Computed values

With PET-OMat-S+D3(BJ) (machine-learned potential), we obtain for VNO5 (P4/nmm) a lowest optical-branch frequency at the BZ center (negative for an imaginary mode) of -145.6 cm-1.
With SevenNet-0 (machine-learned potential), we obtain for Y2ZnGeO6 (R-3) a lowest optical-branch frequency at the BZ center (negative for an imaginary mode) of 123.0 cm-1.
Calculations on Sc2SbTe (P4/mmm) with LDA yield a lowest optical-branch frequency at the BZ center (negative for an imaginary mode) of 53.20 cm-1.
Calculations on ordered Sn2.5Ge0.5Si2C (Cm, no. 8) (biaxial ε_∥ = +2%, (001) plane) with r²SCAN yield a lowest optical-branch frequency at the BZ center (negative for an imaginary mode) of 64.81 cm-1.
With HISS, we obtain for Zr2CuAs4 (P-4m2, no. 115) a lowest optical-branch frequency at the BZ center (negative for an imaginary mode) of 82.65 cm-1.
With HSE, we obtain for HfZrRuZn (I4/mmm) a lowest optical-branch frequency at the BZ center (negative for an imaginary mode) of 95.05 cm-1.
With r²SCAN, we obtain for ordered Zn0.25Cd0.75Se0.25Te0.75 (Pmm2, no. 25) a lowest optical-branch frequency at the BZ center (negative for an imaginary mode) of 30.86 cm-1.
With GGA-PBEsol, we obtain for SrPdAg4 (P-6m2, no. 187) a lowest optical-branch frequency at the BZ center (negative for an imaginary mode) of 58.38 cm-1.